Calculations on Pd5SbSe2 in I4/mmm with r²SCAN+rVV10 yield a shear modulus of 19.8 GPa and a universal anisotropy index of 1.7.